Simulation summary

Crystal, Case, Theory, Remark, eQV_zz/h at the ¹⁷O nucleus [MHz]
ferroelectric orthorhombic hafnium dioxide, "Ti_Hf center, charge -2, spin 1, about C1 symmetry, nucleus: O with 2 Hf at 2.03 to 2.04 Å and 1 Ti at 2.15 Å, 2.15 Å from the atom with the most spin", r2SCAN on HSE06 geometries, "the electron may be partly the host's own; the sign means little, as η is near 1", 1.21